Simulation summary

With HISS, we obtain for Sr<sub>4</sub>Ag<sub>3</sub>Ga in Pmm2, orthorhombic a computed energy gap of 0.00 eV.
Calculations on Cd<sub>3</sub>Zn<sub>3</sub>Se<sub>5</sub>Te in P3m1, trigonal (+1.6% (0001) biaxial strain) with r²SCAN yield a cell volume per atom of 27.3 Å³ per atom.
Calculations on AgScSe2 in Ama2 with r²SCAN yield a formation energy of -1.10 eV per atom.
With LDA, we obtain for Sc<sub>4</sub>NO<sub>3</sub> in Pm-3m, cubic a DOS within ~0.2 eV of E<sub>F</sub> of 0.319 states/eV per atom.
With r²SCAN, we obtain for In<sub>2</sub>B<sub>2</sub>P<sub>3</sub>Sb in R3m, rhombohedral a cell volume per atom of 20.2 Å³ per atom.
With r²SCAN, we obtain for Cs<sub>2</sub>TlScCl<sub>6</sub> in P4/mmm, tetragonal a DOS within ~0.2 eV of E<sub>F</sub> of 0.170 states/eV per atom.
With optB86b-vdW, we obtain for C<sub>20</sub>H<sub>20</sub>F<sub>6</sub>O<sub>4</sub>PS<sub>12</sub> in P-1, triclinic (at 1.5 GPa) a DOS within ~0.4 eV of E<sub>F</sub> of 0.063 states/eV per atom.
With DD-RSH-CAM, we obtain for C<sub>20</sub>H<sub>10</sub>N<sub>2</sub> in P-1, triclinic (at 1.5 GPa) a computed energy gap of 1.92 eV.